Simulation summary

With r2SCAN+rVV10 shifted to the HSE06 gap, we obtain for InBr (indium monobromide) (space group I4<sub>1</sub>/amd, tetragonal) a static index of refraction (electronic only) of 2.70, an electronic dielectric constant of 7.31, a n(589 nm) of 3.23, a long-wavelength Δn of 0.021, an optical anisotropy Δn (589 nm) of 0.170 and a lowest photon energy with direct absorption coefficient α<sub>dir</sub> ≥ 1 μm⁻¹ of 1.86 eV. In experiments on InBr (Cmcm), the electronic permittivity is 6.5.
With DFT (r2SCAN), we obtain for PdAl3 (space group P21/m) a density of states at the Fermi energy of 0.28 per eV per atom.
With DFT (r2SCAN), we obtain for La<sub>4</sub>AuGeO (space group Cmcm, orthorhombic) a plasma frequency ω<sub>p</sub> of 1.84 eV, a r.m.s. Fermi speed of 2.60 ×10⁵ m/s, an interconnect figure of merit ρλ of 39.3 ×10⁻¹⁶ Ω m², a minimum plasma frequency of 1.77 eV, a largest intraband plasma frequency of 1.90 eV and a ρ<sub>0λ</sub> along the best axis of 36.3 ×10⁻¹⁶ Ω m².
With DFT (r2SCAN), we obtain for Ti7Rh4Ir2B8 (space group Pm) a plasma frequency ω<sub>p</sub> of 3.65 eV, a r.m.s. Fermi speed of 3.82 ×10⁵ m/s, an interconnect figure of merit ρλ of 15.7 ×10⁻¹⁶ Ω m², a minimum plasma frequency of 1.00 eV, a largest intraband plasma frequency of 6.15 eV and a ρ<sub>0λ</sub> along the best axis of 5.76 ×10⁻¹⁶ Ω m².